Simulation summary

Q: What does r²SCAN+rVV10 give for polar orthorhombic (Pca21) HfO2 with Al on 3.12% of the cation sites and H on 1.56% of the anion sites (stress-free, one quasi-random Hf31AlO63H cell, uniform polarization reversal with the polar and spacer layers swapping roles) (remark: another path to the same state is lower)?
A: The transition-state cell volume normalized per cation site is 34.90 Å3 and the calculated Eg (at the transition state) is 5.1 eV.